Simulation summary

[r²SCAN+rVV10] SiOF₂ (No. 62): energy of formation = -3.3 eV/atom